Simulation summary

Compound & System & Functional & Remark & Anharmonic wavenumber (Morse estimate) [cm-1] \\
\hline
OH-terminated α-cristobalite SiO$_{2}$(101) with 4.9 single Si-OH groups per nm² & band of the O-H stretch of hydrogen-bonded OH bonded to Si (one mode per cell) at the reacting site after the step O-SiMe3* + ZrCl4 → O-ZrCl3* + SiMe3Cl (earlier: SiMe3(NMe2) binds at O-H and loses NMe2 as HNMe2), slab model with a cell area of 1.6 nm² & r²SCAN+rVV10 & such values missed their lab check in r2SCAN+rVV10; the product may have lower forms; rough for a hydrogen-bonded group & 3405 \\